Computed values

Crystal	Symmetry	System	Theory	Remark	Isotropic part of the ¹³⁹La hyperfine tensor [MHz]	b(¹³⁹La) (A∥ = a_iso + 2b) [MHz]
hexagonal La2O3	P-3m1	Cu on La's site, charge +2, spin 1, about C1 symmetry, nucleus: La with 7 O at 2.29 to 2.70 Å, 2.69 Å from the atom with the most spin	DD-PBE0 on HSE06 geometries	a lower, rearranged state exists; the isotropic part lacks core polarization	-7.77	14.6